Calculations on a surface Cu atom (bonded to 9 Cu, and to C of the adsorbate; 0.1 Å above the adsorbate-free surface's top heavy atom; one of 2 alike) beside intact adsorbed CoCp(CO)2 on adsorbate-free Cu(111) (coverage 1.14 × 10¹⁴ cm⁻²) with PBEsol ΔSCF on r²SCAN+rVV10 geometries (remark: its lab check passed, but had no case like this) yield an E_B(Cu 2p3/2) (E_F = 0, calibrated to one experimental line) of 933.13 eV and a XPS chemical shift of Cu 2p3/2 from the substrate component of 0.32 eV.